DFT results

Formula & System & Theory & Remark & Nuclear quadrupole coupling constant C_Q of ¹⁷O [MHz] & η$_Q$ \\
\hline
a-InGaZnO$_4$ (cooling rate 3 K/ps) & O atom (neighbours Ga at 1.82 Å (which has 4 O), In at 2.02 Å (4 O), Zn at 2.02 Å (5 O); 2.89 Å from the defect) at interstitial H (charge -1; as H on metal; nearest metals Zn at 1.6 Å, In at 1.8 Å, In at 3.4 Å, In at 3.4 Å and Zn at 3.4 Å) & HSE06 on r²SCAN geometries & such values missed their lab check; a learned potential made the glass; usually not the lowest form at this charge; includes a lasting rearrangement of the glass; the sign means little, as η is near 1 & -4.39 & 0.97 \\